Calculated properties

compound & symmetry & functional & CIELAB lightness & a* & colour coordinate b* & C* (CIELAB color) \\
\hline
AlY$_{2}$Ca & #123 & r2SCAN meta-GGA & 79 & 2 & 5 & 6 \\
Zn$_{7}$La$_{6}$ & #166 & r2SCAN meta-GGA & 87 & -1 & 3 & 3 \\
TiLaGe & #139 & r2SCAN meta-GGA & 72 & 2 & 1 & 3 \\
Ir$_{8}$Sr$_{3}$B$_{6}$ & #69 & r2SCAN meta-GGA & 74 & 1 & 4 & 4 \\